We ran HSE06+D3 on Ca₂CuO₃ (space group Immm, No. 71) and found that its formation energy is -2.35 eV/atom.